Simulation summary

[HSE06+D3] Pt in Fm-3m: spin moment per Pt atom = 0.56 Bohr magnetons